DFT results

We ran DFT (PBEsol) on Ag2F8IrSr [P2/m, no. 10] and found that its formation energy is -1.88 eV per atom.
We ran r2SCAN meta-GGA on Ag2GaSbSe4 [Cmme] and found that its formation energy is -0.26 eV per atom.
We ran SOGGA11 on Cd2SnSiP4 [I-4] and found that its formation energy is -0.15 eV per atom.
When CrNi8 [I4/mmm, no. 139] is calculated with GAM, the formation energy is 0.04 eV per atom.
We ran r2SCAN meta-GGA on Al3InN3P [Cm, no. 8] and found that its formation energy is -0.77 eV per atom.
We ran DFT-LDA on Ba2SrIn3Sn3H3 [R3] (remark: doubtful: it includes the strain energy of another functional's geometry) and found that its formation energy is -0.52 eV per atom.
When AgCu4Mg3Zn [Fmm2, no. 42] is calculated with DFT (PBEsol), the formation energy is -0.04 eV per atom.
We ran PET-OMat-S (machine-learned potential) on Ag2Co5Cu [Cmmm, no. 65] and found that its formation energy is 0.35 eV per atom.
When La2SbSe [Imma, no. 74] is calculated with DFT (PBEsol), the formation energy is -1.63 eV per atom.
We ran MACE-MPA-0 (machine-learned potential) on Ca2IrO4 [I4/mmm, no. 139] and found that its formation energy is -2.06 eV per atom.
When Co2Hf2Pt [P4/mbm, no. 127] is calculated with AM05, the formation energy is -0.63 eV per atom.
When AgBaMg [P4/nmm, no. 129] is calculated with WC, the formation energy is -0.25 eV per atom.
When MnAu9Cu2 [P4/mmm] is calculated with OFR2 (remark: doubtful: it includes the strain energy of another functional's geometry), the formation energy is -0.03 eV per atom.
When HfO6SnZn2 [R3, no. 146] is calculated with HSE06 hybrid DFT (remark: doubtful: it includes the strain energy of another functional's geometry), the formation energy is -2.22 eV per atom.
When CdMg2O4Zn [C2/m, no. 12] is calculated with MS2 (remark: doubtful: it includes the strain energy of another functional's geometry), the formation energy is -1.92 eV per atom.
We ran MS-B86bl on Ge2Pd2PtSiTi3 [Amm2, no. 38] and found that its formation energy is -0.86 eV per atom.